SiOCH, modeled as methylated amorphous SiO₂ with 2.8 Si-CH₃ and 1.4 OH per nm², reaction O-H* + Si(NCO)4 → O-Si(NCO)3* + HNCO, 1.45 nm² cell by r2SCAN+rVV10 (remark: this method missed its lab check on barriers; one patch of a glass that a learned potential made; the slab may have a lower form) => activation barrier from the adsorbed state 1.47 eV, transition-state energy relative to the separated reactants 0.54 eV
TiN(111), with a full layer of O in the places of the next N, and H on one O in three, carrying the product of O-H* + RuCpEt(CO)2 → O-RuEt(CO)2* + CpH, reaction RuEt(CO)2* + H2 → RuH(CO)2* + C2H6, 0.93 nm² cell by rev-vdW-DF2//r2SCAN+rVV10 (remark: not checked against measurements; a higher saddle may lie on the way; the precursor's own reaction is doubtful) => activation barrier from the adsorbed state 1.27 eV, transition-state energy relative to the separated reactants 1.17 eV
amorphous HfO₂ film surface with an areal OH density of 6.7/nm², reaction C2H6ClOSi* + H* → C2H7ClOSi at a full inhibitor layer of dichlorodimethylsilane (bound by SiMe2Cl2 + H* → SiC2H6Cl* + HCl; 3.3 per nm²), 1.19 nm² cell by r2SCAN+rVV10 (remark: this method missed its lab check on layers' densities and losses; one patch of a glass that a learned potential made; the saddle may be that of another motion) => kinetic barrier 0.78 eV, largest local barrier along the path, from an on-path minimum 0.85 eV